Computed values

| compound | system | functional | remark | result |
|---|---|---|---|---|
| H2 adsorbed on bare Si(100), with buckled dimers (p(2×2)) | coverage 0.85 per nm², intact | r2SCAN+rVV10 | - | shortest nonbonded distance from H of the adsorbed species to Si of the substrate surface 3.06 angstrom; largest Δr(H–H) upon adsorption 0.004 angstrom |
| 3-hexyne adsorbed on amorphous SiO2 with 4.1 Si-CH3 per nm² | non-dissociative adsorption, θ = 0.69 nm⁻² | r2SCAN+rVV10 | one small patch, and a learned potential made the glass; at best metastable, as a reacted form is lower in r2SCAN+rVV10 | shortest nonbonded distance from H of the adsorbed species to Si of the substrate surface 3.00 angstrom |